* Sn<sub>2</sub>NbS<sub>4</sub>Se<sub>2</sub> [P3m1], neutral native Sn interstitial (Sn<sub>i</sub>), 36-atom host supercell, chemical potentials taken from the elemental phases: optB88-vdW (remark: doubtful: it includes the strain energy of another functional's geometry) formation enthalpy 1.66 eV
* Ge5SiN8 [R-3m], neutral N vacancy (next to 4 Ge), 28-atom cell, from the pure elements: DFT (LDA) formation enthalpy 3.39 eV
* Co<sub>4</sub>Fe [I4/mmm], neutral Co-site vacancy (V<sub>Co</sub>) (next to 8 Co and 4 Fe), Co-rich limit, 25-atom supercell: MACE-MPA-0 (machine-learned potential) formation enthalpy 1.72 eV
* ordered Sn<sub>0.5</sub>Ge<sub>0.5</sub>O<sub>2</sub> [Pnc2], neutral antisite Ge on the Sn sublattice (Ge<sub>Sn</sub>), 24-atom host supercell, chemical potentials taken from the elemental phases: DFT (LDA) formation enthalpy -0.11 eV
* fluorite SrF2 [Fm-3m], neutral F vacancy, 24-atom cell, F-rich: SevenNet-0 (machine-learned potential) formation enthalpy 6.08 eV
* SnZn<sub>2</sub>GeO<sub>6</sub> [R3], neutral antisite Ge on the Zn sublattice (Ge<sub>Zn</sub>) (site 1 of 2), 40-atom host supercell, chemical potentials taken from the elemental phases: DFT-PBE formation enthalpy 1.91 eV
* Ti<sub>2</sub>CN [P4/mmm], neutral C-site vacancy (V<sub>C</sub>), 32-atom host supercell, chemical potentials taken from the elemental phases: DFT-PBE formation enthalpy 0.72 eV
* ZrHfAl<sub>4</sub>C<sub>5</sub> [R3m], neutral C-site vacancy (V<sub>C</sub>) (site 1 of 5), 33-atom host supercell, chemical potentials taken from the elemental phases: DFT-PBE formation enthalpy 0.82 eV
* Si2CGe [P-4m2], neutral Ge vacancy, 32-atom cell, from the pure elements: DFT-PBEsol (remark: doubtful: it includes the strain energy of another functional's geometry) formation enthalpy -1.20 eV
* Ga3PSb2 [P3m1], neutral P-on-Ga antisite (site 1 of 6), 36-atom cell, from the pure elements: MACE-MPA-0 (machine-learned potential) formation enthalpy 1.22 eV
* Ti2SiGe [C2/m], neutral Si-on-Ge antisite, under +2.4% of biaxial strain in the (001) plane (on the ordered crystal's own axes), 36-atom cell, from the pure elements: WC (remark: doubtful: it includes the strain energy of another functional's geometry) formation enthalpy -0.23 eV
* MoSnCu<sub>2</sub>S<sub>6</sub> [R3], neutral antisite Mo on the Cu sublattice (Mo<sub>Cu</sub>) (6-fold site), 30-atom host supercell, chemical potentials taken from the elemental phases: DFT-PBE formation enthalpy -0.83 eV
* ordered ZnS<sub>0.5</sub>Se<sub>0.5</sub> [R3m], neutral Zn-site vacancy (V<sub>Zn</sub>) (next to 3 S and 1 Se), 28-atom host supercell, chemical potentials taken from the elemental phases: MACE-MPA-0 (machine-learned potential) formation enthalpy 2.90 eV
* Al<sub>2</sub>YInN<sub>4</sub> [P-42m], neutral antisite Al on the Y sublattice (Al<sub>Y</sub>), 32-atom host supercell, chemical potentials taken from the elemental phases: DFT-PBE formation enthalpy -0.10 eV
* HgMg<sub>3</sub>S<sub>2</sub>Se<sub>2</sub> [Pmm2], neutral antisite Se on the Hg sublattice (Se<sub>Hg</sub>), 32-atom host supercell, chemical potentials taken from the elemental phases: DFT-PBE formation enthalpy 1.77 eV
* GaIn<sub>3</sub>Te<sub>2</sub>Se<sub>2</sub> [P3m1], neutral Te-site vacancy (V<sub>Te</sub>) (site 1 of 2), 32-atom host supercell, chemical potentials taken from the elemental phases: MACE-MPA-0+D3(BJ) (machine-learned potential) formation enthalpy 1.57 eV